First-principles data

Crystal, Symmetry, Case, Method, Remark, Result
amorphous In-Ga-Zn-O (In:Ga:Zn = 1:1:4), -, "O atom (bonded to 2 In and 2 Zn; 3.12 Å from the defect) at an O vacancy holding one H (charge +1; as H on metal; the missing O was bonded to 1 In, 1 Ga and 2 Zn; nearest metals Ga at 1.8 Å, Zn at 2.0 Å, In at 2.5 Å, Zn at 2.6 Å and Ga at 3.2 Å)", LAK on r2SCAN geometries, "such values missed their lab check; a learned potential made the glass; the sign means little, as η is near 1", ¹⁷O quadrupole coupling constant (C_Q) -2.40 MHz
amorphous In-Ga-Zn-O (In:Ga:Zn = 1:3:2), -, "O atom (bonded to 2 In and 1 Ga at 1.86 to 2.15 Å), pristine, quenched model 8", LAK on r2SCAN geometries, such values missed their lab check; a learned potential made the glass, ¹⁷O quadrupole coupling constant (C_Q) 4.38 MHz
amorphous In-Ga-Zn-O (In:Ga:Zn = 2:1:3), -, "O atom (bonded to 3 In and 1 Ga at 1.87 to 2.23 Å), pristine, quenched model 3", r2SCAN with semicore states, such values missed their lab check; a learned potential made the glass, ¹⁷O quadrupole coupling constant (C_Q) 3.54 MHz
P substituting for S in an isolated 2H-MoS₂ monolayer biaxially stretched by 2%, -, -, DFT-HSE06, "such sites, shapes and spins missed their lab check", total spin magnetisation (q = +1) 0.0 μB; nearest-neighbour P–Mo distance in charge state +1 2.36 Å; total spin magnetisation (q = 0) 1 μB; nearest-neighbour P–Mo distance in charge state 0 2.38 Å; net Bader charge of P in the 0 charge state -0.39 e; total spin magnetisation (q = -1) 0.0 μB
HfZrO4, Pc, "Au on Hf's site, net spin 1 μB at charge 0 and 0 μB at charge -1", DD-r2SCAN, "the host also self-traps holes; such barriers missed their lab check, and real ones can be far lower", "classical barrier to hole trapping by the defect in charge state -1, from configuration-coordinate curves 0.15 eV; nonradiative hole capture barrier in the Marcus approximation, charge state -1 before capture 0.10 eV"
amorphous In-Ga-Zn-O (In:Ga:Zn = 1:4:1), -, O atom (of those within 4 Å) whose 1s level changes most at interstitial H (charge -1), r2SCAN ΔSCF, not checked against measurements; a learned potential made the glass; some sites include a lasting rearrangement of the glass; most sites probably have a lower form, 1σ spread of the O 1s core-level binding-energy shift over 32 sites 0.39 eV
gas-phase dissociative electron attachment e⁻ + SnMe3(GeH3) → SnMe2(GeH3)⁻ + CH3, -, -, CCSD(T)//ωB97X-D3(BJ), not checked against measurements, thermodynamic threshold (T = 0 K) 0.87 eV
gaseous AlH(SH), -, name: hydrido(sulfanyl)aluminium, binary-encounter-Bethe (BEB) theory on Hartree-Fock orbitals with an ωB97M-V threshold, this method missed its lab check, peak value of the total electron ionisation cross-section Q_ion 8.14 Å²
polar orthorhombic (Pca21) HfO₂ with Ba on 3.12% of the cation sites and Nb on 6.25% of the cation sites, -, "zero external stress, one special quasi-random Hf₂₉Nb₂BaO₆₄ cell, domain-wall-free switching with interchange of the spacer and polar layers", r2SCAN+rVV10, this method missed its lab check; another path to the same state is lower; real films switch at far lower fields, "intrinsic Ec from the steepest slope of the path (forward) 14.0 MV/cm; intrinsic switching field from the maximum slope of the energy path, backward 11.9 MV/cm"
atomic H adsorbed on Si-terminated MnP-type RhSi(011) (axes b < a < c) precovered with 18.9 F per nm², -, 1.58 nm² cell, RPBE//rev-vdW-DF2, the same calculation in rev-vdW-DF2 missed its lab check on clean surfaces; the surface itself rearranges; the layer rearranges into a lower form than its reference; an adsorbed state may be short-lived; may include a further rebuilding of the surface, "formation energy relative to H₂(g) 3.71 eV; E_ads − E_ads(clean surface), positive if weaker 3.93 eV"
the reaction SiH2F2* → SiHF2* + H* on Si-terminated Mo5Si3(110), -, -, rev-vdW-DF2, not checked against measurements, reaction energy with each species adsorbed separately -0.68 eV
monoclinic zirconia, "P2₁/c, #14", "Tc at the Zr position, charge +1, spin 1, about C1 symmetry, nucleus: O with 1 Tc at 1.92 Å and 2 Zr at 2.16 to 2.23 Å, 1.92 Å from the atom with the most spin", DFT-HSE06, -, site-projected net spin of p character (PAW sphere) 0.050 electrons
"Al(CH₃)₃(ads) → Al(CH₃)₂(ads) + CH₃(ads) on RuAl(100) (Al termination, F precoverage 14.9 nm⁻²)", -, 1.07 nm² of surface per periodic cell, RPBE//rev-vdW-DF2, the surface itself rearranges; it binds differently on the clean surface, difference in gas-referenced transition-state energy between the covered and clean surfaces (covered − clean) 0.62 eV
As vacancy near the heterointerface of Al₀.₂₅Ga₀.₇₅As grown pseudomorphically on GaAs(001), -, "in GaAs, 3.5 Å from interface 1, bonded to 4 Ga atoms", DFT-HSE06, one site in one model; this method missed its lab check, "isotropic 69Ga hyperfine splitting constant of the atom bearing the most spin density, in the 0 charge state 1800.9 MHz"
gaseous SiMe2F(NHSiMe3), -, name: fluorodimethyl(trimethylsilylamino)silane, binary-encounter-Bethe (BEB) theory on G0W0 levels//ωB97X-D3(BJ), not checked against measurements, ⟨σ_ion v⟩ for Maxwellian electrons at kT_e = 2 eV 4.2e-16 m³/s; ⟨σ_ion v⟩ for Maxwellian electrons at kT_e = 3 eV 4e-15 m³/s; ⟨σ_ion v⟩ for Maxwellian electrons at kT_e = 5 eV 3e-14 m³/s; ⟨σ_ion v⟩ for Maxwellian electrons at kT_e = 10 eV 1.7e-13 m³/s
C, Fd-3m, "Ni on C's site, charge +1, spin 1/2, about C2v symmetry", PBEsol on HSE06 geometries, -, N↑ − N↓ summed over all C atoms 0.70 electrons; N↑ − N↓ summed over all Ni atoms 0.30 electrons
pristine CoSi₂(111) terminated by a complete Si–Co–Si triple layer, -, "Cl atom (bonded to Si of the surface) of reacted WCl6 (split into Cl5W (on Co and Si) and Cl (on Si)), coverage = 0.91/nm2", r2SCAN ΔSCF on r2SCAN+rVV10 geometries, "its lab check passed, but had no case like this; other products may be lower", "Cl 2p3/2 BE (vs. EF, one-point calibration to experiment) 198.28 eV"
a-HfO₂ at a surface coverage of 6.7 OH/nm², -, "reaction O-TiCl3* + H2O → O-TiCl2(OH)* + HCl (co-reactant's ligand exchange; following O-H* + TiCl4 → O-TiCl3* + HCl; the grafted Ti is bonded to one O and one OH of the surface), calculated in a cell of 1.19 square nanometers", HSE06-D3(BJ)//r2SCAN+rVV10, r2SCAN+rVV10 missed its lab check on barriers; one patch of a glass that a learned potential made, "reaction barrier with respect to the adsorbed initial state 0.47 eV; relative energy of the TS (separated reactants = 0) -0.12 eV; E(TS) − E(adsorbed products) 0.39 eV; effective activation barrier E_eff (maximum height of any state above any preceding state, desorption included) 0.66 eV"
reaction C2H4* → 2 CH2* on Al/Cu-terminated η2-CuAl(001) (axes b < c < a), -, -, r2SCAN+rVV10//rev-vdW-DF2, not checked against measurements, reaction energy with each species adsorbed separately 0.51 eV
amorphous In-Ga-Zn oxide (In:Ga:Zn = 2:1:1), -, "Zn atom (bonded to 4 O; 3.20 Å from the defect) at an O vacancy holding one H (charge -1; as H on metal; the missing O was bonded to 2 In and 1 Ga; nearest metals In at 2.0 Å, In at 2.1 Å, Ga at 2.1 Å, Zn at 2.7 Å and Zn at 3.2 Å)", DFT-r2SCAN, "not checked against measurements; a learned potential made the glass; it may ionize in a larger cell; metals trap two of the electrons, and in HSE06 such forms are almost never as stable as charge +1; without the cell's charged background, about 0.2 eV higher per unit of positive charge; with the core hole its sign may differ", "initial-state ΔBE(Zn 1s) vs. the Zn mean in the defect-free film -0.31 eV; Zn 1s binding energy shift without final-state effects, relative to the same atom in the absence of the defect 0.02 eV"
In₂O₃ in the amorphous state, -, "In atom (bonded to 5 O; to 6 O without the defect; 2.33 Å from the defect) at an O vacancy (charge 0; the missing O was bonded to 3 In; nearest metals In at 1.9 Å, In at 2.0 Å, In at 2.3 Å, In at 2.5 Å and In at 3.4 Å)", DFT-r2SCAN, not checked against measurements; a learned potential made the glass; it may ionize in a larger cell; includes a lasting rearrangement of the glass; with the core hole its sign may differ, "initial-state ΔBE(In 1s) vs. the In mean in the defect-free film 0.04 eV; In 1s binding energy shift without final-state effects, relative to the same atom in the absence of the defect 0.35 eV"
amorphous In-Ga-Zn-O (In:Ga:Zn = 2:3:1), -, "In atom (bonded to 5 O; to 6 O without the defect; 2.33 Å from the defect) at an O vacancy (charge 0; the missing O was bonded to 1 In and 2 Ga; nearest metals Ga at 1.6 Å, Ga at 1.6 Å, In at 2.3 Å, Ga at 3.5 Å and Ga at 3.8 Å)", DFT-r2SCAN, not checked against measurements; a learned potential made the glass; with the core hole its sign may differ, "initial-state ΔBE(In 1s) vs. the In mean in the defect-free film 0.56 eV; In 1s binding energy shift without final-state effects, relative to the same atom in the absence of the defect 0.41 eV"
"initially clean, siloxane-terminated α-quartz SiO₂(0001) with 2.8 O/nm² replaced by Cl (2 Cl per O)", -, simulation cell with a 1.44 nm² cross-section parallel to the surface, r2SCAN+rVV10, "a rebuilt layer, which a real surface needn't reach; from a provisional projection", "mean ICOHP per Cl-Si bond, added Cl with 1 Si neighbors -8.31 eV; mean Cl-Si bond order (ICOBI) for added Cl bonded to 1 Si 0.93"
rutile GeO₂ (P42/mnm) with F/(F+O) = 3.12% (2.2×10²¹ cm⁻³), -, "neutral dopants on a regular lattice, r2SCAN cell of the dopant-free crystal, SOC off", TASK on r2SCAN geometries, not checked against measurements, "ratio of doped to pristine band group velocity at the Fermi level, with supercell folding corrected for 1; unfolded spectral weight at the Fermi level 97 %; F-projected weight of the band at EF 1.3 %; Fermi-surface band character from the original atom on the dopant site, before substitution 1.4 %"